Q: What does PBEsol + Landauer transport give for the Σ3 (111)[1-10] symmetric tilt grain boundary (coherent twin) in fcc Au (remark: the same calculation in r2SCAN missed its lab check)?
A: The specific resistance is 0.0403 fΩ m², the mean electron reflection probability is 3.28 % and the Landauer conductance per area is 0.8131 ×10¹⁵ S/m².

Q: What does HSE06 on r2SCAN+rVV10 geometries give for anatase TiO2 with 2 Ga for Ti and 1 O vacancy in 24 formula units (lowest arrangement found, stress-free, space group Pm) (remark: not checked against measurements)?
A: The calculated band gap is 3.9 eV.

Q: What does RPBE//rev-vdW-DF2 give for Rh(CH2CHCH) on the Al/Rh-terminated (110) surface of RhAl (remark: the same calculation in rev-vdW-DF2 missed its lab check)?
A: The formation energy (against Rh(s), CH4(g) and H2(g)) is 4.44 eV.

Task: estimate the r2SCAN+rVV10 result for the reaction O-H* + HfCp2Cl2 → O-Hf(C5H5)2Cl* + HCl (first ligand exchange) on hydroxylated monoclinic HfO2(-111) with 2.3 terminal and 2.3 bridging OH/nm² (lateral cell area of 1.31 nm²) (remark: the reference surface relaxed to a lower form; the surface rearranged as it relaxed).
Answer: length of the new Hf-O bond in the product 1.90 Å

Q: What does HSE06 hybrid DFT give for an O vacancy near the interface of monoclinic HfO2(001) on amorphous SiO2 (4.8 Å into the amorphous SiO2 from interface 1, at a site bonded to 2 Si, Fermi level at the VBM of monoclinic HfO2, against O2 molecules) (remark: one site in one model; not checked against measurements)?
A: The formation energy (charge +2) is 2.53 eV, the formation energy (charge +1) is 4.36 eV and the formation energy (charge 0) is 5.51 eV.

Q: What does RPBE + harmonic transition-state theory on rescaled rev-vdW-DF2 geometries and vibrations give for O in-diffusion at Co/Si-terminated CoSi(100) (1.3 O atoms/nm², from the lowest-energy site within 2.15 Å below the surface to the lowest-energy site at a depth of 2.15–4.3 Å) (remark: not checked against measurements; a lower route may have been missed)?
A: The log10 of the rate constant in s⁻¹ (200 °C) is -1.4, the log10 of the rate constant in s⁻¹ (300 °C) is 1.2 and the log10 of the rate constant in s⁻¹ (400 °C) is 3.0.

Q: What does rev-vdW-DF2 give for the reaction HCHO* → HCO* + H* on Mo/Si-terminated tetragonal MoSi2(110) (remark: this method missed its lab check)?
A: The activation barrier from the adsorbed reactant is 0.56 eV and the energy of the transition state relative to the gas-phase reactant is -1.38 eV.

Q: What does r2SCAN+rVV10 give for the etch step (*Ge)GeCl3 + HCl(g) → *GeH + GeCl4(g) (HCl breaking the last Ge-Ge back bond; once the site has reacted with 2 HCl) on Ge(111) with every top Ge atom bearing a single Cl (A = 1.25 nm² per surface cell) (remark: includes the strain of a crowded layer; its electronic state is in doubt; other bonds change too)?
A: The zero-point correction to the activation barrier (from the adsorbed state) is -0.05 eV and the zero-point correction to the transition-state energy (relative to the separated reactants) is -0.03 eV.

Q: What does transition-state theory on r2SCAN+rVV10 give for RuO4 adsorbed on a full inhibitor layer of acetic acid (bound by AcOH + OH* → C2H3O2* + H2O; 3.4 per nm²), less one molecule per cell, on amorphous SiO2 surface with an OH density of 4.1 nm⁻² (slab cell with a surface area of 1.45 nm²) (remark: not checked against measurements; one patch of a glass that a learned potential made; the slab has a lower form; with estimated vibrations)?
A: The Arrhenius activation energy of molecular desorption (250 °C) is 0.43 eV, the log10 of the prefactor of molecular desorption in s⁻¹ (250 °C) is 15.4, the log10 of the rate constant of molecular desorption in s⁻¹ (150 °C) is 10.2, the log10 of the rate constant of molecular desorption in s⁻¹ (250 °C) is 11.2 and the log10 of the rate constant of molecular desorption in s⁻¹ (350 °C) is 11.9.

Q: What does r2SCAN meta-GGA give for Br interstitial migration in Ru [P63/mmc] (at the energy maximum along the (001) in-plane migration path, Br 7-fold coordinated by Ru)?
A: The Bader charge of Br is -0.27 e and the Bader volume of Br is 12.5 Å³.

Q: What does r2SCAN+rVV10 give for a shorted capacitor of tetragonal (P4mm) BaTiO3 (001) between SrO-ended SrRuO3(001) electrodes (17 cation planes thick, ending in TiO2, at -3% biaxial strain, cubic perovskite SrRuO3 strained to fit the film, abrupt single-domain model, planes counted from the interface that the polarization points away from) (remark: not checked against measurements)?
A: The density of states at the Fermi level in cation plane 13 is 3e-05 per eV per cation, the density of states at the Fermi level in cation plane 14 is 3e-06 per eV per cation, the density of states at the Fermi level in cation plane 15 is 0.00064 per eV per cation, the density of states at the Fermi level in cation plane 16 is 0.00058 per eV per cation and the density of states at the Fermi level in cation plane 17 is 0.018 per eV per cation.

Task: estimate the r2SCAN meta-GGA result for 3C-SiC (F-43m) with Al on 6.25% of the Si sites (3.0×10²¹ cm⁻³) (periodic array of neutral dopants, at the undoped r2SCAN lattice, no spin-orbit coupling) (remark: the same calculation in HSE06 missed its lab check).
Answer: calculated change in the band gap (undoped host with as many holes in jellium) 0.077 eV, optical effective mass (undoped host with as many holes in jellium) 0.740 m_e and unscreened plasma energy (undoped host with as many holes in jellium) 2.37 eV